an O vacancy near the interface of SiO2 on the polar faces of GaN, 4.4 Å into the amorphous SiO2 from interface 1, the Ga face, (0001), of GaN against SiO2, at a site bonded to 2 Si | HISS (remark: one site in one model; one charge is only metastable; the defect moves or rebonds away from this site; not converged with the cell's size; the same calculation in HSE06 missed its lab check) | thermodynamic charge transition level ε(+2/0) referenced to the GaN valence band maximum: 4.22 eV
an O vacancy near the interface of Al2O3 on GaN(0001), 1.1 Å into the amorphous Al2O3 from interface 1, the Ga face, (0001), of GaN against Al2O3, at a site bonded to 2 Al + 1 Ga | HISS (remark: one site in one model; a metastable level in HSE06; includes a wider rearrangement of the stack; not converged with the cell's size; a lower structure may be missing; the same calculation in HSE06 missed its lab check) | thermodynamic charge transition level ε(+2/+1) referenced to the GaN valence band maximum: 3.00 eV
an N vacancy near the interface of pseudomorphic Al0.25Ga0.75N on GaN(0001), 1.6 Å into the GaN from interface 1, the Ga face, (0001), of GaN against Al0.25Ga0.75N | TASK (remark: one site in one model; one charge is only metastable; the same calculation in HSE06 missed its lab check) | thermodynamic charge transition level ε(+3/+1) referenced to the GaN valence band maximum: -0.05 eV | thermodynamic charge transition level ε(+2/+1) referenced to the GaN valence band maximum: -0.13 eV
N dangling bond (backed by three Ga) near the interface of Si3N4 on the polar faces of GaN, 1.1 Å into the GaN from its (000-1) nitrogen-face interface with Si3N4 (interface 2) | DFT (r2SCAN) (remark: one site in one model; the same calculation in HSE06 failed its lab check on Si and SiC) | thermodynamic charge transition level ε(0/-1) referenced to the GaN valence band maximum: 0.87 eV